Simulation summary

crystal & theory & magnitude of the transition state's imaginary frequency [cm-1] & C-H distance in the transition state (breaking bond) [Å] & Sb-C distance in the transition state (breaking bond) [Å] & Sb-H distance in the transition state (forming bond) [Å] \\
\hline
gas-phase reaction SbH2(nPr) → SbH3 + propene & PBE0-D3(BJ) & 989 & 1.360 & 2.869 & 1.950 \\